compound & system & functional & remark & q(E$_{F}$ = E$_{VBM}$), a-ZrO$_{2}$ [e] & q at E$_{F}$ = E$_{CBM}$ of amorphous ZrO$_{2}$ [e] \\
\hline
extra O atom at an interstitial site near the amorphous ZrO$_{2}$/amorphous Al$_{2}$O$_{3}$ interface & amorphous Al$_{2}$O$_{3}$ side of interface 1, depth 1.5 Å, bound to 1 Al and 3 Zr in the +2 charge state, 3 Al and 1 Zr in the -2 state & HISS & one site in one model; shallow levels aren't counted; includes a wider rearrangement of the stack; the defect moves or rebonds away from this site; its depth differs with its charge & 2 & -2 \\